Simulation summary

## Be diffusion along the coincidence-site-lattice interface between Rh(111) and Al-terminated α-Al2O3(0001), coincidence-site match of 3:1 surface cells, θ = 30°, Al2O3 strain -2.2%, -2.2%
GGA-PBEsol results
remark: the same calculation in r2SCAN missed its lab check; an idealized interface; the cell's two interfaces act on each other across the thin layer
substitutional beryllium energy relative to the most stable beryllium state there: 1.26 eV
energy penalty for Be as an interstitial or interstitialcy relative to its most stable state there: 0.00 eV